First-principles data

HSE06 on r²SCAN geometries run on amorphous InGaZnO4 (cooled at 270 K/ps), O atom (bonded to 1 In, 2 Ga and 1 Zn; to 1 In, 1 Ga and 1 Zn without the defect; 2.94 Å from the defect) at interstitial H (charge -1; as a hydroxyl; nearest metals Zn at 2.6 Å, In at 2.7 Å, In at 2.7 Å, In at 2.7 Å and In at 2.9 Å) (remark: such values missed their lab check; a learned potential made the glass; it may ionize in a larger cell; metals trap two of the electrons, and in HSE06 such forms are almost never as stable as charge +1) finished: ¹⁷O quadrupolar coupling constant C_Q = 2.53 MHz